We ran HSE06 on Hg5ZnSe5Te (P3) (+3% biaxial strain in the (0001) plane) and found that its calculated band gap Eg is 0.19 eV.